Simulation summary

- Pt2Cu3 [R-3m]: DFT-HSE06 volume 13.4 Å^3/atom